| compound | symmetry | system | method | result |
|---|---|---|---|---|
| Li5CuO4 | C2/m | - | GGA-PBEsol | mean electron effective mass 1.13 electron masses |
| red lead (Pb3O4) | P42/mbc | As-on-O substitution (site 1 of 2), 1-in-16 replacement | LDA | theoretical gap between filled and empty levels 0.020 eV |